* VS$_2$ (vanadium disulfide) (P$\bar{3}$m1, trigonal), freestanding sheet, 2 layers: DFT (PBEsol) work function 5.57 eV
* MgTaNbO6 (P-421m): hybrid DFT (HSE06) theoretical widest gap near the Fermi level 3.875 eV, theoretical gap between filled and empty levels 3.875 eV
* tetragonal TlSe (I4/mcm): DFT (r2SCAN) lattice constant a 8.146 Å, lattice constant c 7.084 Å, density 8.007 g/cm³, mean distance to the nearest neighbour 2.897 Å, shortest distance between two atoms 2.701 Å [expt.: a = 8.02, c = 7 Å (tetragonal, single crystal, X-ray diffraction), density = 8.15 g/cm³ (tetragonal)]
* B2 ZrOs: WC density of states within about 0.2 eV of the Fermi level 0.202 states/eV per atom, mean Fermi velocity 9.112 10⁵ m/s
* GeSiO$_4$(100) surface (P$\bar{4}$2$_1$m, tetragonal), 6.5 Å film: HSE06@PBE electron affinity 5.18 eV
* sapphire (alumina), (0001) facet, 10.8 Å film: DFT (r2SCAN) (remark: doubtful: it includes the strain energy of another functional's geometry) surface energy 1.88 J/m² [expt.: Al2O3 (R-3c): mean surface energy = 1 J/m² (from equilibrium with liquid nickel, sessile drop)]
* MoRh(11$\bar{2}$0) surface (P$\bar{6}$m2, hexagonal), 4.1 Å film: PET-OMat-S (machine-learned potential) surface energy 2.43 J/m²
* Sr$_2$HfZrO$_6$ (I4/m, tetragonal): optB88-vdW mean electron effective mass 0.66 electron masses
* PbSnSTe(11$\bar{2}$0) surface (R3m, rhombohedral), 6.5 Å film: WC surface energy 0.50 J/m²
* Li$_2$TaNbO$_6$ (R3, rhombohedral): HSE06@PBE theoretical band gap 5.51 eV
* half-Heusler yttrium platinum bismuthide, substitutional Si impurity at the Bi site, 1 in 8: MACE-MPA-0 (machine-learned potential) substitution energy 0.36 eV
* Ba$_2$Ni$_5$Ge$_4$(100) surface (C2/m, monoclinic), 16.2 Å film: DFT (PBEsol) mean distance to the nearest neighbour 2.482 Å, distance between the film's outermost nuclei 14.58 Å, shortest distance between two atoms 2.264 Å
* Li$_2$H$_2$SeO$_5$ (P2$_1$, monoclinic), substitutional Hg impurity at the Li site (site 1 of 2), 12.5% Hg: DFT (PBEsol) mean distance from the doped site to its 4 nearest neighbours 2.581 Å, change in volume per atom 2.219 %
* Sb$_2$Se$_2$Te, neutral antisite Se on the Te sublattice in a sheet, 35-atom cell, from the pure elements: DFT (LDA) formation energy -0.21 eV
* Si$_2$CGe (P3m1, trigonal), substitutional N impurity at the C site, 1 in 9: DFT (PBE) substitution energy 0.06 eV
* Sn4S7Se (P3m1): PBEsol+D3 theoretical band gap 0.68 eV